Simulation summary

crystal  symmetry  system  theory  remark  result
wurtzite gallium nitride  -  point defect Ag_i, charge +2, spin 1/2, about Cs symmetry, nucleus: Ga with 4 N at 1.90 to 1.95 Å, 1.9 Å from the atom with the most spin  DD-PBE0 on HSE06 geometries  -  C_Q(⁶⁹Ga) 17.3 MHz; spin density integrated over the atom's Voronoi cell -0.005 electrons
α-alumina  R-3c  Ga_Al-O_i associate, charge +1, spin 1/2, about C1 symmetry, nucleus: Ga with 5 O at 1.82 to 2.07 Å, part of the defect, 2.5 Å from the atom with the most spin  r2SCAN on HSE06 geometries  -  C_Q(⁶⁹Ga) 22.8 MHz; spin density integrated over the atom's Voronoi cell -0.002 electrons
beta-gallium oxide  -  Be_Ga-C_O associate, charge 0, spin 1/2, on the Ga site with 4 O at a mean 1.84 Å and the O site with 3 Ga at a mean 1.87 Å, about C1 symmetry, nucleus: Ga with 4 O at 1.81 to 2.01 Å, 2.83 Å from the atom with the most spin  HSE06  this charge is never the stable one  C_Q(⁶⁹Ga) 49.7 MHz; η 0.48; spin density integrated over the atom's Voronoi cell 0.013 electrons; PAW-sphere s spin population of the atom 0.005 electrons; site-projected net spin of p character (PAW sphere) 0.009 electrons; d-projected spin magnetization within the atom's PAW sphere 0.001 electrons
monoclinic ZrO2  P21/c  Ga on Zr's site next to N on O's site, charge -1, spin 1/2, on the O site with 3 Zr at a mean 2.09 Å, about C1 symmetry, nucleus: Ga with 5 O at 1.93 to 2.16 Å and 1 N at 1.98 Å, part of the defect, 1.98 Å from the atom with the most spin  PBEsol on HSE06 geometries  this charge is never the stable one  C_Q(⁶⁹Ga) -16.8 MHz; spin density integrated over the atom's Voronoi cell -0.004 electrons
rutile GeO2  P42/mnm  Ga on Ge's site next to Ga on Ge's site, charge 0, spin 1, about Cs symmetry, nucleus: Ga with 6 O at 1.89 to 2.06 Å, part of the defect, 2.06 Å from the atom with the most spin  PBEsol on HSE06 geometries  not a gapped ground state in this method  C_Q(⁶⁹Ga) -11.9 MHz; spin density integrated over the atom's Voronoi cell -0.005 electrons
magnesium oxide (MgO)  Fm-3m  Ga_Mg-V_O associate, charge 0, spin 1/2, about C4v symmetry, nucleus: Ga with 5 O at 2.23 to 2.34 Å, part of the defect and with the most spin  HSE06  -  C_Q(⁶⁹Ga) -17.7 MHz; η 0.00; spin density integrated over the atom's Voronoi cell 0.236 electrons; PAW-sphere s spin population of the atom 0.262 electrons; site-projected net spin of p character (PAW sphere) -0.006 electrons; d-projected spin magnetization within the atom's PAW sphere -0.002 electrons
InGaZnO4  P2/m  N on O's site next to N on O's site, Ga and Zn ordered in rows, charge +2, spin 1, on the O site with 2 Ga and 2 Zn at a mean 1.99 Å and the O site with 3 In and 1 Zn at a mean 2.12 Å, about C1 symmetry, nucleus: Ga with 4 O at 1.87 to 2.13 Å and 1 N at 2.00 Å, 2.81 Å from the atom with the most spin  DD-PBE0 on HSE06 geometries  the ground state is unsure  C_Q(⁶⁹Ga) -16.4 MHz; spin density integrated over the atom's Voronoi cell 0.058 electrons